DFT results

## substrate-free ZrO2 film 6 cation layers thick, cut parallel to the (001) plane of the monoclinic P21/c crystal, H2O coverage of 1 per 27 Å² on each side
r2SCAN+rVV10 results
remark: not checked against measurements; sensitive to the arrangement of H; the k-mesh can miss a band edge
ionisation energy (mean of both faces): 7.08 eV
Eea averaged over the two sides: 2.84 eV
computed band-gap energy (counting any surface states): 4.2 eV